Task: estimate the r²SCAN result for cubic Zn3CdO4 (space group Pm-3m) (remark: doubtful: the cell and its end members may not have kept one structure).
Answer: CdO–ZnO mixing energy (Fm-3m endmembers as reference) 100.5 meV/atom